| Compound | Symmetry | Case | Functional | Remark | Result |
|---|---|---|---|---|---|
| arsenic nitride | - | 2D slab | SCAN | - | EA 3.18 eV |
| Rh₂CoNiTi₂Al₂ | Cmmm | - | LDA | - | electronic density of states near the Fermi level (within about 0.4 eV) 0.794 states/eV per atom |
| ordered Hf₀.₅Zr₀.₅O₂ | I4₁/a | neutral Hf vacancy (VHf), 24-atom simulation cell | PBEsol | - | average nearest-neighbor outward relaxation at the defect site 0.277 Å; maximum displacement of a host atom from its unrelaxed position 0.365 Å |
| In₂Ga₃YN₆ | P3m1 | C-on-N substitution (CN) (site 1 of 6), doped with 16.7% carbon | B3LYP | doubtful | total spin magnetic moment of the cell 0.120 μB; maximum atom-resolved spin moment 0.064 μB |